Ni5Ag4 [I4/m]; DFT (PBEsol); net moment: 0.2 μB/atom
MgIn2S3 [P-3m1], lattice parameters set to MgY2S3 values; DFT (PBEsol); elastic constant C33: 122.3 GPa; elastic constant C44: 40.21 GPa; Poisson's ratio (Hill average): 0.333; longitudinal speed of sound in a polycrystal: 5.032 km/s; transverse speed of sound in a polycrystal: 2.521 km/s; elastic Debye temperature: 312.6 K
Y4PdAl3 [Pmm2]; PET-OMat-S (machine-learned potential); bulk modulus: 63 GPa
NbGeC2 [P3m1]; r2SCAN meta-GGA; volume: 13 Å³/atom
Hf6NiGa2 [P-62m], uniaxial ε_[0001] = -1.5%, ε⊥ = 0; r2SCAN meta-GGA (remark: doubtful); energy relative to the unstrained cell: 3.215 meV/atom
NiGe3S2Te2 [R-3m]; DFT (PBEsol); volume: 20 Å³/atom
InGaSSe [R3m], +1.6% biaxial strain in the (0001) plane; r2SCAN+D3(BJ); energy relative to the unstrained cell: 4.262 meV/atom; mean in-plane stress, positive in tension: 1.641 GPa
CaSn2Zn3O6 [P4mm]; r2SCAN+D3(BJ); density: 5.051 g/cm³; mean distance to the nearest neighbour: 2.084 Å; lattice constant a: 3.896 Å; lattice constant c: 12.34 Å; mean distance from the Ca site to its 4 nearest neighbours: 2.219 Å